Crystal  Space group  System  Functional  Computed smallest direct gap [eV]
H2CdO2  P-3m1  -  GW (G₀W₀@PBE)  3.928
B4N3As  P-6m2  on the lattice of B4N3P  HSEsol  0.659
CaHf2O5  Cmcm  +1.5% biaxial strain in the (001) plane  HSE06@PBE  6.327
ZrHf3O8  P1  -  GLLB-SC  7.532